Computed values

Q: What does r²SCAN give for an O vacancy near the interface of SiO2 on the polar faces of 4H-SiC (5.2 Å into the amorphous SiO2 from interface 1, the Si face, (0001), of 4H-SiC against SiO2, total charge 0, reaction: Si-Si + a free H atom → Si• + H-Si, or a bridge of H) (remark: one path at one site in one model; the start is hardly a minimum; not checked against measurements)?
A: The initial-state energy relative to the neutral site and a free H atom is -0.06 eV.

Task: estimate the RPBE result for a normal Si–O bond near the SiO2/GaN interface on the (1-100) face (1.3 Å into the amorphous SiO2 from interface 1, total charge 0, reaction: among the atoms of Si-O + a free H atom, a step that forms O-H) (remark: one path at one site in one model; not checked against measurements).
Answer: initial-state energy relative to the neutral site and a free H atom 0.30 eV

Q: What does r²SCAN+rVV10 give for V_O defect in the interface region of SiO2 on Si(001) (5.9 Å into the amorphous SiO2 from interface 1, total charge 0, reaction: Si-Si + a free H atom → Si• + H-Si, or a bridge of H) (remark: one path at one site in one model; not checked against measurements)?
A: The initial-state energy relative to the neutral site and a free H atom is -0.14 eV and the final-state energy relative to the neutral site and a free H atom is -0.98 eV.

Q: What does HSE06 give for an O vacancy close to the SiO2/Al0.25Ga0.75N interface for the two polar orientations of Al0.25Ga0.75N (3.0 Å into the amorphous SiO2 from interface 1, the metal face, (0001), of Al0.25Ga0.75N against SiO2, total charge 0, reaction: Si-Si + a free H atom → Si• + H-Si, or a bridge of H) (remark: one path at one site in one model; not checked against measurements)?
A: The initial-state energy relative to the neutral site and a free H atom is 0.06 eV, the TS energy vs. the neutral site alone plus a free H atom is 0.27 eV and the final-state energy relative to the neutral site and a free H atom is -0.55 eV.